DFT results

Task: estimate the MN15-L result for Cs2KGaF6 (space group Fm-3m).
Answer: electron effective mass 0.45 electron masses

Q: What does GGA-PBEsol give for Mg2LuSbO6 (space group R3) (on the lattice of Mg2ScSbO6)?
A: The electron effective mass is 0.41 electron masses.

Task: estimate the r2SCAN meta-GGA result for Ag4AlGa3S8 (space group C2).
Answer: electron effective mass 0.20 electron masses

Task: estimate the mBEEF result for BiLaKCsS4 (space group No. 10) (constrained to the CsKLaBiSe4 lattice) (remark: doubtful).
Answer: electron effective mass 0.44 electron masses

Task: estimate the r2SCAN+rVV10 result for C2H6S2 (space group P212121).
Answer: electron effective mass 1.42 electron masses

Task: estimate the GGA-PBEsol result for cotunnite hafnium(IV) oxide.
Answer: electron effective mass 0.81 electron masses

Task: estimate the GGA-PBEsol result for BiMnNa (space group No. 129) (remark: doubtful).
Answer: electron effective mass 0.13 electron masses

Q: What does TPSS give for KCN (space group R3m) (remark: doubtful)?
A: The electron effective mass is 1.01 electron masses.

Q: What does r2SCAN meta-GGA give for Ni2Ca5Sr3S12 (space group No. 155) ((11-20)-plane biaxial strain: -2.4%, cell clamped out of plane)?
A: The electron effective mass is 0.56 electron masses.

Q: What does SCAN give for PtSnS4 (space group No. 74)?
A: The electron effective mass is 0.45 electron masses.

Task: estimate the TM result for C2H4O2SSe (space group No. 7) (under 6 GPa pressure).
Answer: electron effective mass 0.81 electron masses

Task: estimate the GGA-PBEsol result for Zn4CoY (space group No. 216) (under 2.5 GPa pressure).
Answer: electron effective mass 0.86 electron masses

Task: estimate the r2SCAN meta-GGA result for Pb2BaP2O8 (space group No. 160).
Answer: electron effective mass 0.87 electron masses

Task: estimate the MS-B86bl result for wurtzite-derived zinc silicon nitride (applied [001]–[100] shear of +4.5%).
Answer: electron effective mass 0.33 electron masses

Task: estimate the DFT-LDA result for Mg4SSe2Te (space group No. 40).
Answer: electron effective mass 0.20 electron masses

Q: What does r2SCAN meta-GGA give for ordered AlAs0.8Sb0.2 (space group No. 82) (+0.75% [001] uniaxial strain)?
A: The electron effective mass is 0.32 electron masses.

Q: What does r2SCAN+rVV10 give for PbIn2Cl2Br2 (space group No. 12) (+1.2% isotropic strain within the (001) plane)?
A: The electron effective mass is 0.57 electron masses.

Task: estimate the non-SCC DFTB+LJ (tight binding) result for BNH2 (space group No. 96) (under 2 GPa pressure).
Answer: electron effective mass 6.92 electron masses

Q: What does HLE16 give for Ti2SnZrS8 (space group P3m1) (remark: doubtful)?
A: The electron effective mass is 1.46 electron masses.

Q: What does GGA-PBEsol give for anosovite-type tritantalum pentanitride (applied [001]–[010] shear of +2.25%)?
A: The electron effective mass is 0.39 electron masses.

Q: What does mTASK give for α-dimagnesium tricarbide (under 3 GPa pressure)?
A: The electron effective mass is 0.46 electron masses.

Task: estimate the TPSS result for Ag2SiSeTe2 (space group No. 36) (+1.6% isotropic strain within the (100) plane) (remark: doubtful: the gap is so narrow that the bands may be inverted).
Answer: electron effective mass 0.10 electron masses

Q: What does DFT-LDA give for chlorothiazide form I (C7H6ClN3O4S2) (+1.5% isotropic strain within the (001) plane) (remark: doubtful)?
A: The electron effective mass is 4.98 electron masses.

Task: estimate the r2SCAN+D3(BJ) result for XeC2O4F2 (space group No. 12) (under 1 GPa pressure).
Answer: electron effective mass 1.99 electron masses